DFT results

the reaction CH3CH2OH* → CH3CH2O* + H* on Mo(110) precovered with 10.7 CO per nm² (1.12 nm² cell) was studied in harmonic transition-state theory on r²SCAN+rVV10//rev-vdW-DF2 (remark: the same calculation in rev-vdW-DF2 missed its lab check on clean surfaces' barriers), where its log₁₀ of the forward rate constant kf (s⁻¹) at 200 °C equals 10.5, its log₁₀ of the forward rate constant kf (s⁻¹) at 300 °C equals 11.0, its log₁₀ of the forward rate constant kf (s⁻¹) at 400 °C equals 11.3 and its 300 °C reverse rate constant per site at unit coverages, log10(k/s⁻¹) equals 0.1.
Within optB88-vdW on rev-vdW-DF2 geometries, an ordered monolayer of the sulfonic acid C6H6O3S (R-SO3H → RSO3* + ½ H2, R = phenyl) on clean gold (111) surface (4.58 molecules per nm², 2 per cell) (remark: this kind of calculation missed its lab check; such changes were mostly too negative; noisy by about 0.05 eV; without the herringbone reconstruction) is found to have a work function change upon coating of -1.60 eV.
An O atom (of a hydroxyl; neighbours Ga at 2.00 Å (which has 5 O), In at 2.13 Å (5 O), In at 2.47 Å (5 O); H at 1.000 Å; 1.0 Å from the defect) at interstitial H (charge +1; as a hydroxyl; nearest metals Zn at 2.5 Å, Ga at 2.5 Å, Zn at 2.5 Å, In at 2.7 Å and In at 2.7 Å) in amorphous multicomponent oxide with In, Ga and Zn cations in a mole ratio of 2:1:2 was studied in r²SCAN with a full core hole (remark: such values missed their lab check; a learned potential made the glass; includes a lasting rearrangement of the glass), where its change in oxygen K-edge X-ray absorption onset energy from that of the same atom without the defect equals 1.56 eV and its defect-induced shift of the same atom's O K-edge absorption centroid equals 1.14 eV.
Within rev-vdW-DF2, the reaction Al(CH3CH(CH2)CH3)3* → Al(CH3CH(CH2)CH3)2* + CH3CH(CH2)CH3* on Al-terminated RuAl(100) precovered with 1.2 chd per nm² (1.61 nm² cell, chd: 1,3-cyclohexadiene) (remark: this method missed its lab check on clean surfaces' barriers; the path may rise further; only an estimate, as no saddle converged) is found to have an activation barrier relative to the adsorbed reactant of 0.10 eV.
Interstitial Mg at the perfect screw dislocation in Si (#227) (Burgers vector 1/2⟨110⟩, line along ⟨110⟩, core structure: glide set, reconstructed with a double period, one defect per 15.4 Å of line) was studied in DFT (r2SCAN) (remark: not checked against measurements; an electronic state is unsure), where its core-site defect level (+1/0) above bulk Ev equals 0.39 eV and its bulk defect level (+2/+1) above Ev equals 0.58 eV.
Within DFT (r2SCAN), dissolved Hf in Pd₂Si (#189) (rich limits set by the pure elements or spontaneous vacancies, ignoring other compounds) (remark: this method missed its lab check; this route is in doubt) is found to have a Pd-rich equilibrium activation enthalpy of diffusion via V_Pd, with its most stable site as the zero of energy of 4.45 eV and an equilibrium Ea for Pd-vacancy-assisted diffusion from the ground-state site, Si-rich of 1.76 eV.
Within DFT (r2SCAN), an In atom (bonded to 5 O and 1 H; to 6 O without the defect; 2.09 Å from the defect) at an O vacancy holding one H (charge +1; as H on metal; the missing O was bonded to 2 In and 1 Ga; nearest metals Ga at 1.9 Å, In at 2.3 Å, In at 2.6 Å, In at 3.2 Å and In at 3.4 Å) in amorphous oxide of In and Ga in the atomic ratio 2:1 (remark: such values missed their lab check, which had only other elements; a learned potential made the glass) is found to have a ¹¹⁵In nuclear quadrupole coupling constant (C_Q) of 211 MHz and a ηQ of 0.77.
Within hybrid DFT (HSE06), the gallium–tantalum complex (GaSn–TaSn) in rutile SnO₂ (charge +1, spin 1/2, about Cs symmetry, nucleus: Sn with 6 O at 2.05 to 2.09 Å, 4.86 Å from the atom with the most spin, mean of 2 alike) (remark: the isotropic part lacks core polarization) is found to have a smallest-magnitude ¹¹⁹Sn A-tensor principal component of 11.2 MHz, a ¹¹⁹Sn HFC tensor principal value (second largest in magnitude) of 13.0 MHz and a principal ¹¹⁹Sn hyperfine coupling constant of largest magnitude of 13.1 MHz.